crystal & case & functional & remark & result \\
\hline
HNMe2 adsorbed on amorphous SiO2 with 4.1 Si-CH3 per nm² & coverage 0.69 per nm², intact & r²SCAN+rVV10 & not checked against measurements; one small patch, and a learned potential made the glass & adsorbate binding energy E$_{b}$ (more negative = stronger binding) -0.51 eV \\
SiHCl$_{3}$ on Si(100)(2×1) with a single OH and a single H on each dimer, the OH groups aligned on one side of the row & non-dissociative adsorption, θ = 0.85 nm⁻² & HSE06-D3//r²SCAN+rVV10 & not checked against measurements; at best metastable, as a reacted form is lower in r2SCAN+rVV10 & adsorbate binding energy E$_{b}$ (more negative = stronger binding) -0.53 eV \\
W(CO)$_{6}$ on an a-InGaZnO$_{4}$ surface with an OH density of 6.9 nm⁻² & non-dissociative adsorption, θ = 0.86 nm⁻² & RPBE-D3//r²SCAN+rVV10 & not checked against measurements; one small patch, and a learned potential made the glass; the surface is metastable, as it has a lower form & adsorbate binding energy E$_{b}$ (more negative = stronger binding) -0.74 eV \\
PhEt adsorbed on Ru(10-11) & PhEt: ethylbenzene & optB88-vdW//rev-vdW-DF2 & the same calculation in rev-vdW-DF2 missed its lab check & adsorption energy ΔE$_{ads}$ (exothermic negative) -2.56 eV; formation energy referenced to gas-phase CH$_{4}$ and H$_{2}$ 4.86 eV \\
NH adsorbed on TiN(111), with a full layer of NH in the places of the next N & coverage 1.08 per nm², intact & r²SCAN+rVV10 & not checked against measurements; an idealized termination; a bond of the surface opens & adsorbate binding energy E$_{b}$ (more negative = stronger binding) -2.83 eV \\
aniline adsorbed on hydroxylated hexagonal La2O3(0001), with 10.0 OH per nm² & non-dissociative adsorption, θ = 0.83 nm⁻² & rev-vdW-DF2//r²SCAN+rVV10 & not checked against measurements; one of several forms of this termination; the surface is metastable, as it has a lower form; a bond of the surface opens & adsorbate binding energy E$_{b}$ (more negative = stronger binding) -0.92 eV \\
BuOH adsorbed on amorphous Al2O3 with 7.2 OH per nm² & non-dissociative adsorption, θ = 0.90 nm⁻² & HSE06-D3//r²SCAN+rVV10 & not checked against measurements; one small patch, and a learned potential made the glass; the surface is metastable, as it has a lower form & adsorbate binding energy E$_{b}$ (more negative = stronger binding) -1.30 eV \\
Al(CH3CH(CH2)CH3)2(EtCp) adsorbed on Al/Ir-terminated IrAl(110) & - & rev-vdW-DF2 & this method missed its lab check & adsorption energy ΔE$_{ads}$ (exothermic negative) -3.36 eV; formation energy E$_{f}$ with respect to solid aluminum and gaseous CH$_{4}$ and H$_{2}$ 8.68 eV \\
adsorbed O$_{3}$ on β-Si$_{3}$N$_{4}$(0001) with surface densities of 6.0 nm⁻² NH$_{2}$ and 6.0 nm⁻² NH & non-dissociative adsorption, θ = 0.67 nm⁻² & HSE06-D3//r²SCAN+rVV10 & not checked against measurements; the program warned about an electronic state; the gap nearly closes, so it's sensitive to the cell and method; at best metastable, as a reacted form is lower in r2SCAN+rVV10 & adsorbate binding energy E$_{b}$ (more negative = stronger binding) -0.18 eV \\
(benzene)(1,3-cyclohexadiene)ruthenium adsorbed on hydroxylated monoclinic HfO2(-111), with 2.3 terminal OH and 2.3 bridging OH per nm² & coverage 0.76 per nm², intact & HSE06-D3//r²SCAN+rVV10 & not checked against measurements & adsorbate binding energy E$_{b}$ (more negative = stronger binding) -1.11 eV \\
H$_{2}$ on Cl-precovered Rh(111) (7.0 Cl/nm²) & supercell area of 1.01 nm² & RPBE//rev-vdW-DF2 & the same calculation in rev-vdW-DF2 missed its lab check on clean surfaces & adsorption energy ΔE$_{ads}$ (exothermic negative) 0.04 eV \\
HF on H-covered Co(0001) (θ_H = 1 ML, fcc hollows) & non-dissociative adsorption, θ = 1.19 nm⁻² & vdW-DF2 & not checked against measurements & adsorbate binding energy E$_{b}$ (more negative = stronger binding) -0.13 eV \\
Sn(NMe2)4 adsorbed on bare W(110) & non-dissociative adsorption, θ = 0.88 nm⁻² & vdW-DF2 & the same calculation in r2SCAN+rVV10 missed its lab check; at best metastable, as a reacted form is lower in r2SCAN+rVV10 & adsorbate binding energy E$_{b}$ (more negative = stronger binding) -1.91 eV \\
SiMeCl3 adsorbed on hydroxylated anatase TiO2(001), with 4.7 terminal OH per nm² & non-dissociative adsorption, θ = 0.78 nm⁻² & rev-vdW-DF2//r²SCAN+rVV10 & not checked against measurements; the real surface's reconstruction is left out & adsorbate binding energy E$_{b}$ (more negative = stronger binding) -0.52 eV \\
adsorbed AlCl on Al-terminated Al$_{3}$Ti(110) & - & optB88-vdW//rev-vdW-DF2 & the same calculation in rev-vdW-DF2 missed its lab check & adsorption energy ΔE$_{ads}$ (exothermic negative) -1.98 eV; formation energy E$_{f}$ with respect to solid aluminum and gaseous HCl and H$_{2}$ -1.78 eV \\
CHF$_{3}$ adsorbate on the clean (111) surface of iridium & non-dissociative adsorption, θ = 0.98 nm⁻² & rev-vdW-DF2 & the same calculation in r2SCAN+rVV10 missed its lab check & adsorbate binding energy E$_{b}$ (more negative = stronger binding) -0.18 eV \\
Mo(CO)6 adsorbed on Si0.5Ge0.5(100)-(2×1), with one Cl on each dimer atom & coverage 0.82 per nm², intact & r²SCAN+rVV10 & not checked against measurements; one random arrangement of the alloy & adsorbate binding energy E$_{b}$ (more negative = stronger binding) -0.46 eV \\
Hf(NMe2)4 adsorbed on bare InP(110) & non-dissociative adsorption, θ = 0.68 nm⁻² & r²SCAN+rVV10 & this method missed its lab check & adsorbate binding energy E$_{b}$ (more negative = stronger binding) -2.12 eV \\
SiCl3I adsorbed on Si-terminated HfSi(210) (axes b < c < a) & - & optB88-vdW//rev-vdW-DF2 & the same calculation in rev-vdW-DF2 missed its lab check; an adsorbate has partly split & adsorption energy ΔE$_{ads}$ (exothermic negative) -2.25 eV; formation energy relative to HCl(g), SiH$_{4}$(g), HI(g) and H$_{2}$(g) -5.34 eV \\
CH$_{4}$(ads) on Si-terminated WSi$_{2}$(112), tetragonal phase & - & optB88-vdW//rev-vdW-DF2 & the same calculation in rev-vdW-DF2 missed its lab check & adsorption energy ΔE$_{ads}$ (exothermic negative) -0.18 eV \\
iPrOH adsorbed on bare Mo(110) & coverage 0.89 per nm², intact & vdW-DF2 & the same calculation in r2SCAN+rVV10 missed its lab check & adsorbate binding energy E$_{b}$ (more negative = stronger binding) -0.75 eV \\
NMe3 adsorbed on amorphous Si2N2O with 1.7 NH2, 3.4 OH and 3.4 NH per nm² & coverage 0.85 per nm², intact & RPBE-D3//r²SCAN+rVV10 & not checked against measurements; one small patch, and a learned potential made the glass; the surface is metastable, as it has a lower form & adsorbate binding energy E$_{b}$ (more negative = stronger binding) -0.62 eV \\
BCl$_{3}$ adsorbate on a distorted, bare cubic TaN(100) slab & non-dissociative adsorption, θ = 0.65 nm⁻² & vdW-DF2 & the same calculation in r2SCAN+rVV10 missed its lab check; distant slab atoms move, so it may depend on the cell's size; the thin slab distorts; the surface is metastable, as it has a lower form; a bond of the surface opens & adsorbate binding energy E$_{b}$ (more negative = stronger binding) -2.32 eV \\
H2O adsorbed on hydroxylated wurtzite ZnO(10-10), with 3.0 terminal OH, 3.0 bridging OH and 3.0 H2O per nm² & non-dissociative adsorption, θ = 0.75 nm⁻² & RPA@PBEsol//r²SCAN+rVV10 & not checked against measurements & adsorbate binding energy E$_{b}$ (more negative = stronger binding) -0.44 eV \\
Al(CH$_{3}$)$_{3}$ on chlorine-covered, Al-terminated θ-CuAl$_{2}$(001) (Cl coverage 8.2 nm⁻²) & supercell area of 1.46 nm² & RPBE//rev-vdW-DF2 & the same calculation in rev-vdW-DF2 missed its lab check on clean surfaces; the surface itself rearranges & adsorption energy ΔE$_{ads}$ (exothermic negative) 0.53 eV \\
adsorbed MoOCl on Si-terminated Mo$_{3}$Si(110) & - & RPBE//rev-vdW-DF2 & the same calculation in rev-vdW-DF2 missed its lab check & adsorption energy ΔE$_{ads}$ (exothermic negative) -3.94 eV; formation energy relative to Mo(s), HCl(g), H$_{2}$O(g) and H$_{2}$(g) -1.19 eV \\
acetone adsorbed on a free monolayer of MoS2 & non-dissociative adsorption, θ = 0.72 nm⁻² & rev-vdW-DF2//r²SCAN+rVV10 & not checked against measurements & adsorbate binding energy E$_{b}$ (more negative = stronger binding) -0.33 eV \\
C$_{2}$H$_{5}$-precovered (4.7 nm⁻²), Al-terminated RuAl(100) with adsorbed RuO$_{4}$ & supercell area of 1.07 nm² & r²SCAN+rVV10//rev-vdW-DF2 & the same calculation in rev-vdW-DF2 missed its lab check on clean surfaces; the layer rearranges into a higher form than its reference, and a lower one may exist & adsorption energy ΔE$_{ads}$ (exothermic negative) -6.94 eV \\
atomic H adsorbed on AlN(0001), with three F for every four top Al atoms & at an adsorbate coverage of 1.00 per square nanometre & ωB97M-V//r²SCAN+rVV10 & not checked against measurements; the slab has an unscreened polarization field; a bond of the surface opens & adsorbate binding energy E$_{b}$ (more negative = stronger binding) -0.53 eV; adsorption energy E$_{ads}$, with ½ E(H$_{2}$) as the adsorbate reference 1.82 eV \\
SF6 adsorbed on bare monoclinic ZrO2(-111) & coverage 0.75 per nm², intact & RPBE-D3//r²SCAN+rVV10 & not checked against measurements & adsorbate binding energy E$_{b}$ (more negative = stronger binding) -0.22 eV \\
[Al(NMe2)3]2 adsorbed on bare Cu(111) & coverage 0.67 per nm², intact & r²SCAN+rVV10 & this method missed its lab check & adsorbate binding energy E$_{b}$ (more negative = stronger binding) -1.36 eV \\
NH$_{2}$ on GaN(0001) terminated by a 3:1 mix of OH and H$_{2}$O on the top Ga atoms & non-dissociative adsorption, θ = 0.95 nm⁻² & rev-vdW-DF2//r²SCAN+rVV10 & not checked against measurements; the slab has an unscreened polarization field; the surface is metastable, as it has a lower form & adsorbate binding energy E$_{b}$ (more negative = stronger binding) -0.38 eV \\